Compound, Symmetry, Case, Theory, Mean atomic volume [Å³/atom]
In2MnO4, "Fd-3m, No. 227", -0.75% biaxial strain in the (001) plane, PET-OMat-S (machine-learned potential), 14
Sn3N4, P31c, -, DFT-PBE, 17